DFT results

TiB₂ [P6/mmm], bound H–vacancy pair, with the vacancy on the Ti site,, H coordinated by 1 B by r²SCAN+rVV10 on rescaled r²SCAN geometries (remark: not checked against measurements) -> binding energy of interstitial H to the vacancy (positive if they attract, without zero-point energy) 1.18 eV, binding energy of interstitial H to the vacancy (positive if they attract, with zero-point energy from r2SCAN) 1.23 eV
TiSi₂ [Cmcm], bound H–vacancy pair, with the vacancy on the Si site,, most stable Si vacancy site, H with 3 Ti and 3 Si neighbors by r²SCAN+rVV10 on rescaled r²SCAN geometries (remark: not checked against measurements) -> binding energy of interstitial H to the vacancy (positive if they attract, without zero-point energy) 1.05 eV, binding energy of interstitial H to the vacancy (positive if they attract, with zero-point energy from r2SCAN) 1.10 eV
ZrC [Fm-3m], H trapped at a vacancy of C, H next to 6 Zr by DFT (r2SCAN) (remark: not checked against measurements) -> binding energy of interstitial H to the vacancy (positive if they attract, without zero-point energy) 1.69 eV, binding energy of interstitial H to the vacancy (positive if they attract, with zero-point energy) 1.85 eV